reaction N2H4* → 2 NH2* on Mo(110) precovered with 1.7 PhEt per nm², 1.75 nm² cell, PhEt: ethylbenzene | optB88-vdW//rev-vdW-DF2 (remark: the same calculation in rev-vdW-DF2 missed its lab check on clean surfaces' barriers; the search may have missed a lower arrangement of the layer; the clean surface's cell may differ in width) | energy of the transition state less that on the clean surface, both relative to the gas 0.44 eV
reaction Ru(acac)3* + O* → Ru(CH3C(O)CHC(CH2)O)(acac)2* + OH* on Ru(0001) precovered with 5.0 O per nm², 1.59 nm² cell, acac: acetylacetonate | RPBE//rev-vdW-DF2 (remark: the clean surface's cell may differ in width) | energy of the transition state less that on the clean surface, both relative to the gas 1.40 eV